First-principles data

1. Li2CdSnBr6 (R3), (10-10) in-plane biaxial strain of +1.5%: DFT-PBEsol E_strain 1.406 meV per atom, half-trace of the in-plane stress tensor (compression negative) 0.559 GPa
2. TiIrRhIn (I-4m2): HSE12 lowest optical phonon frequency at Γ (imaginary shown as negative) 142.7 cm⁻¹
3. MAX-phase niobium gallium carbide, (0001) in-plane biaxial strain of +0.75%: MACE-MPA-0 (machine-learned potential) lowest optical phonon frequency at Γ (imaginary shown as negative) 80.75 cm⁻¹
4. ordered In0.5Ga0.5As (Cm), under biaxial strain of +1.5% in the (001) plane, other dimensions fixed: HISS calculated energy band gap 0.9 eV [experimental value: In0.5Ga0.5As (alloy, F-43m): band gap 0.72 eV (polycrystal, 300 K, direct, n = 5e16 to 2.5e18 cm-3, photoconductivity)]
5. MnAu5 (P-62m): PBEsol+DMFT maximum long-time d-shell magnetic moment in the paramagnetic phase 3.947 μB, largest unscreened (instantaneous) d-shell local moment 4.023 μB
6. Ni5Si (C2/m): DFT-HSE06 (remark: doubtful) cell volume per atom 11 Å³ per atom
7. SrCaSbI (R3m): DFT-r2SCAN electron effective mass 0.41 m_0
8. Rb4Li2BiSb (Amm2), [001] axis strained uniaxially by -1.5%: DFT-r2SCAN cell volume per atom 40 Å³ per atom
9. Ti6HfAl (P-6m2): DFT-HSE06 cell volume per atom 18 Å³ per atom
10. CsCl-type cobalt monosilicide (Pm-3m), [001] axis strained uniaxially by +0.5%: DFT-PBEsol lowest optical phonon frequency at Γ (imaginary shown as negative) 282.3 cm⁻¹
11. Hf3Zr (Pmm2): TPSS N(E) within ~0.2 eV of EF 0.843 states/eV per atom, mean carrier speed at the Fermi energy 3.343 10⁵ m/s
12. Sn2SiSe6 (R-3): rVV10 lowest optical phonon frequency at Γ (imaginary shown as negative) 52.05 cm⁻¹